Calculated properties

Crystal; Space group; Theory; Modulus of rigidity (G) [GPa]; Modulus of elasticity in tension [GPa]
Pt2GeS6; P-31m; r2SCAN+rVV10; 30; 73